DFT (LDA) run on LiLuNiPb (F-43m) finished: electron effective mass m* = 0.67 mₑ
DFT-PBEsol run on bismuth yttrium indium oxide Bi2YInO6 (Pc, monoclinic), -1.2% biaxial strain in the (001) plane finished: electron effective mass m* = 1.35 mₑ